Calculations on the second transition state in the aqueous cleavage of the Al-O bond of AlF2(H2O)-OAl(OH)2(H2O) (a cluster model of Al2O3) by H2O2 (keeping its O-O bond) (3 further explicit waters, etchant at 1 mol/L, a path on which the metal first binds the new group; at this point: 2 H transfers) with ωB97M-V/SMD//B3LYP-D4 yield an Al(central)–O(leaving) Wiberg index of 0.42, a q_IAO(central Al) of 1.56 e and an IAO-derived partial atomic charge on the O being displaced of -0.90 e.